Formula	Case	Theory	Remark	²⁹Si isotropic hf coupling (A$_{xx}$ + A$_{yy}$ + A$_{zz}$)/3 [MHz]	b(²⁹Si) (A∥ = a + 2b) [MHz]
Si	substitutional palladium (Pd$_{\mathrm{Si}}$), charge +1, spin 1/2, about C3v symmetry, nucleus: Si with 4 Si at 2.35 to 2.36 Å, 3.76 Å from the atom with the most spin, mean of 3 alike	r2SCAN on HSE06 geometries	the isotropic part lacks core polarization	-23.3	-4.44